According to rev-vdW-DF2, the band of the bend of OH bonded to Si (mixed with the Si-O stretch of OH bonded to Si; the lower in wavenumber of 2 such; one mode per cell) at the reacting site before the step O-HfCl3* + iPrOH → O-HfCl2(OiPr)* + HCl (earlier: HfCl4 binds at O-H and loses Cl as HCl) on α-cristobalite SiO2(101) with 4.9 single silanols per nm² (1.6 nm² cell) (remark: not checked against measurements) has an infrared intensity (per cell, field normal to the surface) of 88 km/mol.